Calculated properties

According to HSE06-D3(BJ)//r2SCAN+rVV10, the reaction Ru(chd)(CO)3 → C9H7O3Ru* + H* (by C-H scission; Ru(chd)(CO)3 = tricarbonyl(1,3-cyclohexadiene)ruthenium) on Cu₂O(100) with 5.6 bridging OH/nm² (model of native copper oxide) (cell footprint 1.43 nm²) (remark: not checked against measurements) has a reaction energy before product desorption, relative to the separated reactants, with the surface annealed of -0.22 eV. According to ωB97M-V//r2SCAN+rVV10, the reaction [C4H10O2Si]H* + MoO2Cl2 → [C4H10O2Si]MoO2Cl* + HCl at a full inhibitor layer of butyltrihydroxysilane (bound by Si(nBu)(OH)3 + H* → SiC4H11O2* + H2O; 2.8 per nm²), less one molecule per cell, on amorphous SiO2 with 4.1 OH per nm² (1.45 nm² cell) (remark: not checked against measurements; one patch of a glass that a learned potential made; the separated products may be too high; the slab has a lower form) has a reaction energy between isolated reactants and isolated products of -0.33 eV. At the RPBE//rev-vdW-DF2 level, scission of SiH₃I* into SiH₂I* and H* on the (011) face of PtSi terminated by Si (axes b < a < c) (remark: not checked against measurements) shows a reaction energy at infinite separation of the adsorbed species of -1.39 eV. According to rev-vdW-DF2 on r2SCAN+rVV10 geometries, the reaction Si-C + HF → Si-F + H-C of one molecule with one Si-C bond in SiOCN (amorphous, 11 at% H, model formula Si₄₀O₄₀N₁₈C₁₀H₁₄) (at one 1.84 Å bond picked for a low transition state, with the attacked Si bonded to 2 O, 1 N and 1 C, and the leaving C to 4 Si at angles of 96°, 103° and 119° to the bond) (remark: the same calculation in r2SCAN+rVV10 missed its lab check on reaction energies; the glass is a bond-switching model) has a reaction energy relative to the gas-phase molecule and the pristine glass (negative = exothermic) of -1.15 eV.